PBE run on ferroelectric LiNbO3 [R3c], +1.6% uniaxial strain along [11-20] finished: lowest optical phonon at the zone centre (negative if imaginary) = 139.5 cm⁻¹